| Compound | Symmetry | Case | Theory | Remark | Result |
|---|---|---|---|---|---|
| ScPb2TaO6 | Amm2 | - | PET-MAD-S 1.6+D3(BJ) (machine-learned potential) | - | lowest ω_opt(Γ) (< 0 if imaginary) 45.39 cm⁻¹; lattice thermal conductivity (κxx + κyy + κzz)/3 at room temperature 1.986 W/(m K); mean phonon thermal conductivity κph at room temperature, excluding phonon-isotope scattering 1.987 W/(m K) |
| Ag2CdI4 | P-42m | - | PBEsol | - | lowest ω_opt(Γ) (< 0 if imaginary) 29.01 cm⁻¹; relative permittivity εr (electronic contribution, averaged over directions) 5.083; isotropically averaged refractive index n(λ → ∞) 2.255; double refraction (ne − no) 0.004 |
| TiMoSi2C4 | P3m1 | under 4 GPa pressure | r²SCAN | - | lowest ω_opt(Γ) (< 0 if imaginary) 105.6 cm⁻¹ |
| Cd7Sn | Fm-3m | on the lattice of Ag7Sn | HSE12 | - | lowest ω_opt(Γ) (< 0 if imaginary) 70.88 cm⁻¹ |
| ordered Hf0.75Ti0.25C | Pm-3m | - | PBEsol | - | lowest ω_opt(Γ) (< 0 if imaginary) 154.9 cm⁻¹; λe-ph 0.208; electronic MFP λe (T = 300 K) 17.92 nm |
| KNaTl2Cl4 | P2/m | - | PBEsol | - | lowest ω_opt(Γ) (< 0 if imaginary) 29.70 cm⁻¹; relative permittivity εr (electronic contribution, averaged over directions) 3.377; isotropically averaged refractive index n(λ → ∞) 1.838 |
| Ba2YSbO6 | Fm-3m | at the lattice parameters of Ba2ScSbO6 | LDA | - | lowest ω_opt(Γ) (< 0 if imaginary) -57.58 cm⁻¹ |
| Si5C | P3m1 | - | GFN1-xTB (tight binding) | - | lowest ω_opt(Γ) (< 0 if imaginary) 95.04 cm⁻¹ |
| CaMgSn2O6 | Imm2 | - | r²SCAN | - | lowest ω_opt(Γ) (< 0 if imaginary) 78.74 cm⁻¹; relative permittivity εr (electronic contribution, averaged over directions) 3.862; isotropically averaged refractive index n(λ → ∞) 1.965 |
| Ag2HgBr2I2 | P1 | - | PBEsol | - | lowest ω_opt(Γ) (< 0 if imaginary) 25.26 cm⁻¹ |
| Hg6SSe2Te3 | P3m1 | - | PET-OMAD-S (machine-learned potential) | - | lowest ω_opt(Γ) (< 0 if imaginary) 12.67 cm⁻¹ |
| AgCu7 | P4/mmm | - | GFN1-xTB (tight binding) | - | lowest ω_opt(Γ) (< 0 if imaginary) 41.67 cm⁻¹ |
| TaPd | P4/nmm | (001) biaxial strain, ε = -1.5% | r²SCAN | - | lowest ω_opt(Γ) (< 0 if imaginary) 133.3 cm⁻¹ |
| Ag4Al3 | Immm | (001) biaxial strain, ε = -1% | EAM (force field) | doubtful: it relaxed to a cell whose proportions differ from the given one's by over 8% | lowest ω_opt(Γ) (< 0 if imaginary) 42.60 cm⁻¹ |
| Zn2Si | Fm-3m | (001) biaxial strain, ε = -2% | r²SCAN | - | lowest ω_opt(Γ) (< 0 if imaginary) 129.4 cm⁻¹ |
| Fe2Ni2Tl | R-3m | - | r²SCAN | - | lowest ω_opt(Γ) (< 0 if imaginary) 133.8 cm⁻¹ |
| Ac2O3 | P-3m1 | under 8 GPa pressure | r²SCAN | - | lowest ω_opt(Γ) (< 0 if imaginary) 88.38 cm⁻¹ |
| Be2CdSSe2 | Cmc21 | at the lattice parameters of Be2ZnSSe2 | PBE0 | - | lowest ω_opt(Γ) (< 0 if imaginary) 62.11 cm⁻¹ |
| Hg2GeSiAs4 | I-4 | - | rev-vdW-DF2 | - | lowest ω_opt(Γ) (< 0 if imaginary) 13.23 cm⁻¹ |
| MnPd7 | Fm-3m | - | HSE06 | not the ground state | lowest ω_opt(Γ) (< 0 if imaginary) 92.93 cm⁻¹ |
| CaGa2Sb2O7 | R32 | - | PBEsol | - | lowest ω_opt(Γ) (< 0 if imaginary) -47.60 cm⁻¹; relative permittivity εr (electronic contribution, averaged over directions) 3.917; isotropically averaged refractive index n(λ → ∞) 1.979; double refraction (ne − no) -0.171 |
| ordered Mg0.5Zn0.5Pd | P4/mmm | - | PBEsol | - | lowest ω_opt(Γ) (< 0 if imaginary) 108.2 cm⁻¹; phonon resistivity ρph perpendicular to c at room temperature 4.703 μΩ-cm; phonon-limited electrical resistivity ρc at room temperature 2.899 μΩ-cm; λe-ph 0.151; electronic MFP λe (T = 300 K) 33.23 nm |
| Pd5ZnSe | P4/mmm | - | r²SCAN | - | lowest ω_opt(Γ) (< 0 if imaginary) 81.09 cm⁻¹ |
| C16 Zr2Ni | I4/mcm | +2.25% axial strain in the [110] direction | PBEsol | - | lowest ω_opt(Γ) (< 0 if imaginary) 124.4 cm⁻¹ |